{"compound": "antiperovskite Ba3SnO", "space_group": "Pm-3m", "system": "[001] axis strained uniaxially by -1.5%", "method": "PBEsol", "lowest zone-center optical phonon frequency (negative if imaginary) [cm-1]": 37.11}
{"compound": "AgCuCoSn", "space_group": "Pmmm", "method": "PET-OMat-S (machine-learned potential)", "lowest zone-center optical phonon frequency (negative if imaginary) [cm-1]": 70.83}